| crystal | symmetry | case | functional | remark | length of the most stretched Pd–Pd bond at 0% tensile strain [Å] | length of the most stretched Pd–Pd bond at 1% tensile strain [Å] | length of the most stretched Pd–Pd bond at 2.5% tensile strain [Å] | length of the most stretched Pd–Pd bond at 3.8% tensile strain [Å] | length of the most stretched Pd–Pd bond at 4.4% tensile strain [Å] | length of the most stretched Pd–Pd bond at 5% tensile strain [Å] |
|---|---|---|---|---|---|---|---|---|---|---|
| Pd | No. 225 | under [110] uniaxial tensile stress | r2SCAN | a lower, probably false magnetic state was set aside; run without spin, though a magnetic state lies lower at the highest stress | 2.765 | 2.792 | 2.834 | 2.868 | 2.886 | 2.903 |